Simulation summary

Formula, Space group, Case, Theory, Strain energy per atom [meV/atom], Half-trace of the in-plane stress tensor (compression negative) [GPa]
HfO2, Pca21, -3.6% biaxial strain in the (001) plane, DFT-PBE, 44.91, -18.18